Simulation summary

tungsten germanide W$_{2}$Ge$_{3}$ in I4/mmm, no. 139 | optPBE-vdW | DOS near E$_{F}$ (about ±0.2 eV): 0.516 states/eV per atom
InGa$_{2}$NAs$_{2}$ in Imm2, no. 44, strained +2.25% in shear between [100] and [001] | mBEEF | DOS near E$_{F}$ (about ±0.2 eV): 0.044 states/eV per atom
Ag-Cu compound AgCu in Pm$\bar{3}$m, no. 221, with the lattice vectors of PdCu | DFT (PBEsol) | DOS near E$_{F}$ (about ±0.2 eV): 0.269 states/eV per atom | average Fermi velocity: 12.98 10⁵ m/s
Au-Pd compound Au$_{5}$Pd in R32, no. 155 | PBEsol+SOC | DOS near E$_{F}$ (about ±0.2 eV): 0.341 states/eV per atom